DFT results

We ran r2SCAN's bands with HSE06's correction to the gap (without spin-orbit coupling) on orthorhombic CuK<sub>2</sub>P in Cmcm (temperature: 300, doping: 20) and found that its theoretical band gap of the bands used, negative for an overlap is 1.90 eV.